Computed values

## N on Si's site with added H near the interface of nitrided SiO2 on Si(001), 2.6 Å into the Si from interface 1
TASK results
remark: one site in one model; one charge is only metastable; includes a wider rearrangement of the stack; the same calculation in HSE06 missed its lab check
ε(-1/-2) − E<sub>VBM</sub>, Si: 1.36 eV

## O interstitial near the interfaces of a HfO<sub>2</sub>/SiO<sub>2</sub>/Si(110) gate stack, 3.5 Å into the amorphous HfO2 from interface 3, the second interface of SiO2 with HfO2, bonded to 1 Hf + 1 Si at charge 0, bonded to 2 Hf + 1 Si at charge -2
DFT-r2SCAN results
remark: one site in one model; one charge is only metastable; the defect moves or rebonds away from this site; its depth differs with its charge; the same calculation in HSE06 missed its lab check
ε(0/-2) − E<sub>VBM</sub>, Si: -0.37 eV